Computed values

According to GFN1-xTB (tight binding), SiGe (P3m1, No. 156) has a directionally averaged hole effective mass (harmonic mean) of 0.185 m0.
At the PBE level, NiIn4 (Ccce, No. 68) (biaxial ε∥ = +1%, (001) plane) shows an electronic DOS in a window of about ±0.4 eV centered on the Fermi energy of 0.494 states/eV per atom.
According to LDA, La3AlO6 (Pm, No. 6) has a computed direct band gap of 2.947 eV.
At the PET-OMat-S (machine-learned potential) level, TaNbCo4 (F-43m, No. 216) ([001] axis strained uniaxially by -1%) shows a mean atomic volume of 12.6 Å³ per atom.
According to r2SCAN, MoNi (P-6m2, No. 187) has a mean atomic volume of 13.2 Å³ per atom.
According to r2SCAN, HfTi2VO8 (Pm, No. 6) ([100] axis strained uniaxially by +2.4%) has a strain averaged over the two transverse directions of -0.826 %.
According to r2SCAN+D3(BJ), H3TeCCl3 (P21/c, No. 14) (uniaxial strain ∥ [010]: +2%, transverse dimensions constant) has a mean nearest-neighbor separation of 1.751 angstrom, a smallest first-neighbour distance of chlorine of 2.382 angstrom and a maximum distance from Cl to its first-shell neighbors of 2.941 angstrom.
At the PET-OMat-S (machine-learned potential) level, AuCu6 (R-3m) (-0.5% uniaxial strain along [0001]) shows a strain energy per atom of 0.159 meV per atom and a uniaxial stress (tension positive) of -0.787 GPa.
According to LDA, Sn3HfO8 (Cmmm) (remark: doubtful: it includes the strain energy of another functional's geometry) has an E_form of -2.44 eV/atom.
At the r2SCAN level, cubic Rb2KInF6 shows an E_form of -2.99 eV/atom.
According to PBEsol, an isolated sheet of WSSe (+2% uniaxial strain along the shortest lattice vector) has a CBM depth below vacuum of 3.71 eV.
At the r2SCAN level, an isolated sheet of W2Mo2Se3STe4 (strained +1.5% along both in-plane axes) shows an electron effective mass m* of 0.43 m0.
At the PBE level, TaAsO (C2/m, No. 12) (remark: doubtful: it includes the strain energy of another functional's geometry) shows an E_form of -1.24 eV/atom.
At the PBE level, Pt2PdNiGe4 (Pm, No. 6) ([001] axis strained uniaxially by -4.5%) shows a mean atomic volume of 16.1 Å³ per atom.
According to GW (G₀W₀@LDA), 1T-SnSe2 (P-3m1, No. 164) has a computed Eg of 0.77 eV. In the lab, it shows a band gap of 1.0 eV (n-type).
At the r2SCAN level, Al3AsP2 (P3m1) (remark: without LO-TO splitting) shows a top zone-centre optical mode of 444 cm^-1.